DFT results

Ir₃S₈ (R-3) was studied in r²SCAN, where its SOC-corrected cohesive energy equals 4.31 eV per atom. CaRh₂IrC (P4/mmm) was studied in r²SCAN, where its SOC-corrected cohesive energy equals 5.53 eV per atom. Within r²SCAN+rVV10, Hf(HPO₄)₂·H₂O (P2₁/c) is found to have a SOC-corrected cohesive energy of 5.25 eV per atom. Pt₂HfO₆ (P-31m) was studied in r²SCAN, where its SOC-corrected cohesive energy equals 5.34 eV per atom. Within r²SCAN, LaYIrO₆ (P-31c) is found to have a SOC-corrected cohesive energy of 5.92 eV per atom. Within r²SCAN+rVV10, C₁₈H₁₆N₂PtS₂ (Cc) is found to have a SOC-corrected cohesive energy of 5.09 eV per atom. Within r²SCAN, Ca₂YTaN₄ (P2/m) is found to have a SOC-corrected cohesive energy of 5.90 eV per atom. Mg2Pt3O8 (R-3m) was studied in r²SCAN, where its SOC-corrected cohesive energy equals 4.56 eV per atom. Within r²SCAN, Li₄TiOsO₆ (C2) is found to have a SOC-corrected cohesive energy of 5.23 eV per atom. Within r²SCAN, Rb₂XeF₈ (Imm2) is found to have a SOC-corrected cohesive energy of 2.39 eV per atom. LaOsN₃ (P2₁/c) was studied in r²SCAN, where its SOC-corrected cohesive energy equals 5.71 eV per atom. Within r²SCAN, Mg₂ScTaO₆ (R3) is found to have a SOC-corrected cohesive energy of 6.47 eV per atom. NaOsF6 (Fm-3m) was studied in r²SCAN, where its SOC-corrected cohesive energy equals 4.12 eV per atom. Within r²SCAN, Ca₂YTaO₆ (I4/m) is found to have a SOC-corrected cohesive energy of 6.67 eV per atom. Within r²SCAN, Ta3NbS6 (P6322) is found to have a SOC-corrected cohesive energy of 5.92 eV per atom. VPtSi (Pnma) was studied in r²SCAN, where its SOC-corrected cohesive energy equals 5.59 eV per atom.